Computed values

PBEsol run on SrTeSe2 (P4mm) finished: min. optical phonon freq. at Γ (imag. as negative) = 43.65 cm-1
HSE06+D3(BJ) run on C16H30Si2 (P-1), at 2 GPa finished: min. optical phonon freq. at Γ (imag. as negative) = 68.63 cm-1
PBEsol run on Zr3GeN (Cmcm) finished: min. optical phonon freq. at Γ (imag. as negative) = 121.8 cm-1
PBEsol run on Cu2LaO4 (I41/a) finished: min. optical phonon freq. at Γ (imag. as negative) = 128.6 cm-1